Simulation summary

* CoB(210) (Pnma): RPBE (remark: on (210), next to B and Co) energy of NH3's fragments side by side in RPBE -0.70 eV